Calculations on hexagonal Sr₃GaN₃(0001) with an α-Ga(001) overlayer with r2SCAN+rVV10 yield a minimum atom–atom distance between film and substrate of 2.05 Å and an interfacial dipole of 2.03 eV.
With a dielectric-dependent hybrid + SOC, we obtain for the junction between PbSnO₃ and BaTiO₃, strained to BaTiO₃ (001) a ΔE_v (PbSnO₃ relative to BaTiO₃) of 0.212 eV, a theoretical bandgap of PbSnO₃ of 3.181 eV and a theoretical bandgap of BaTiO₃ of 3.187 eV.
Calculations on amorphous Al₀.₅Ti₀.₅O₁.₀₇N₀.₄₆ on top of Ge₇Sn with r2SCAN (remark: a learned potential made the glass; this method failed its lab check) yield a mass density of the insulator of 3.315 g/cm^3 and a high-frequency dielectric constant of the insulator of 4.625.
Calculations on tetragonal Ba₂CaWO₆(112) with a monoclinic XeF₄(102̄) overlayer with r2SCAN+rVV10 yield a work of separation of 2.14 J m⁻², a minimum atom–atom distance between film and substrate of 1.91 Å and an interfacial dipole of 2.39 eV.
With r2SCAN, we obtain for the interphase boundary between Co and Cu an interfacial energy of 0.438 J m⁻² and a work of separation W_sep of 3.534 J m⁻².
With r2SCAN+rVV10, we obtain for Pm-3m BaSnO3(110) on Fm-3m HfO2(110) a work of separation of 1.93 J m⁻², a minimum atom–atom distance between film and substrate of 1.99 Å and an interfacial dipole of 0.44 eV.
Calculations on R-3m NaInS2(10-14) on Fm-3m CaO(100) with r2SCAN+rVV10 yield a work of separation of 0.50 J m⁻², a minimum atom–atom distance between film and substrate of 2.20 Å and an interfacial dipole of 1.28 eV.
With r2SCAN, we obtain for the LaZn₅/ZnO(0001̄) contact an interface energy of -0.97 J m⁻².
Calculations on the Ta/InGaP₂(110) contact with r2SCAN with HSE06 band edges (remark: this method failed a lab check: a barrier's change between two contacts on one III–V crystal; this method failed a lab check: a barrier's change between two nitrides or other such compounds on Si or Ge) yield a barrier height Φ_Bn of 1.01 eV and a barrier height Φ_Bp of 0.72 eV.
With r2SCAN+rVV10 with HSE06 band edges, we obtain for Cmcm Sr3Sn2O7(100) on I41/amd BaCu2O2(001) a ΔE_v (Sr₃Sn₂O₇ relative to BaCu₂O₂) of -1.93 eV and a ΔE_c (Sr₃Sn₂O₇ relative to BaCu₂O₂) of -0.38 eV.
Calculations on tetragonal ZrO₂(100) with a cubic CsH(110) overlayer with r2SCAN+rVV10 yield a work of separation of 1.26 J m⁻², a minimum atom–atom distance between film and substrate of 2.14 Å and an interfacial dipole of -2.66 eV.
Calculations on tetragonal Si₃Ge(112) [diamond structure (110)] with a cubic CuBr(110) overlayer with r2SCAN+rVV10 yield a work of separation of 1.25 J m⁻², a d_min across the interface of 2.20 Å and an interfacial dipole of -0.28 eV.